First-principles data

According to GGA-PBEsol, the point defect Mg_i in GaInZnO4 [R3m] (ordered model, q = +2) has a d_Mg–Zn (3 nearest Zn) of 2.43 Å and a radial force constant k_r between Mg and each of its 3 nearest Zn neighbours of 5.6 eV/Å².